Within DFT-PBEsol, the neutral chlorine vacancy (V_{Cl}) (site 1 of 2) in a sheet of Sc4COCl4 (pure-element reservoirs, 20-atom supercell) is found to have a formation energy of 4.04 eV. Within PBE+D3(BJ), the neutral oxygen vacancy (V_{O}) (site 2 of 4) in rhombohedral CdInAlO4 (R3m) (pure-element reservoirs, 28-atom supercell) (remark: doubtful: it includes the strain energy of another functional's geometry) is found to have a formation energy of 4.08 eV. Within PET-OMat-S (machine-learned potential), a neutral nickel-on-silicon antisite (Ni_{Si}) in tetragonal PtNiSi (I-4m2) (pure-element reservoirs, 24-atom supercell) is found to have a formation energy of 2.20 eV. The neutral rhenium vacancy (V_{Re}) in hexagonal ReRu3 (P63/mmc) (24-atom cell, Re-rich growth conditions) was studied in PET-OMAD-S (machine-learned potential), where its formation energy equals 3.61 eV. Within DFT-r2SCAN, the neutral platinum vacancy (V_{Pt}) (next to 7 Ni, 1 Pt and 5 Si) in monoclinic ordered PtNi3Ge0.5Si1.5 (Pm) (pure-element reservoirs, 24-atom supercell) (remark: doubtful: it includes the strain energy of another functional's geometry) is found to have a formation energy of 1.25 eV. A neutral Nb vacancy in Li2TaNbO6 (R3) (40-atom cell, from the pure elements) was studied in DFT-PBE, where its formation energy equals 16.02 eV. Within DFT-PBE, a neutral sulfur-on-selenium antisite (S_{Se}) in orthorhombic PdSeS (Pca21) (pure-element reservoirs, 24-atom supercell) (remark: doubtful: it includes the strain energy of another functional's geometry) is found to have a formation energy of -0.24 eV. Within RPBE, a neutral Si vacancy (site 5 of 6) in Ge4Si3 (Cm) (42-atom cell, Ge-rich) (remark: doubtful: it includes the strain energy of another functional's geometry) is found to have a formation energy of 1.95 eV. A neutral Ga-on-Al antisite (6-fold site) in GaAlO3 (P1) (30-atom cell, from the pure elements) was studied in SevenNet-l3i5 (machine-learned potential), where its formation energy equals 2.93 eV. Within PBE+D3(BJ), a neutral native platinum interstitial (Pt_{i}) in trigonal ordered PtS1.5Te0.5 (P3m1) (pure-element reservoirs, 24-atom supercell) is found to have a formation energy of 2.19 eV. The neutral tungsten vacancy (V_{W}) (next to 3 S and 3 Se) in orthorhombic ordered WS1.5Se0.5 (Pmn21) (pure-element reservoirs, 24-atom supercell) was studied in PET-OMAD-S+D3(BJ) (machine-learned potential), where its formation energy equals 5.43 eV. Within DFT-PBE, a neutral antimony-on-arsenic antisite (Sb_{As}) in monoclinic ordered InP0.5As0.25Sb0.25 (Pm) (pure-element reservoirs, 32-atom supercell) (remark: doubtful: it includes the strain energy of another functional's geometry) is found to have a formation energy of 0.62 eV.